First-principles data

HfNbCS (P-6m2)
functional: PBEsol+DMFT
largest local d moment surviving at long times in the paramagnet: 0.092 μB
largest instantaneous d-shell moment m_inst: 1.682 μB
quasiparticle mass enhancement 1/Z: 1.064

D03 Fe3Ge
functional: PBEsol+DMFT
largest local d moment surviving at long times in the paramagnet: 2.353 μB
largest instantaneous d-shell moment m_inst: 2.608 μB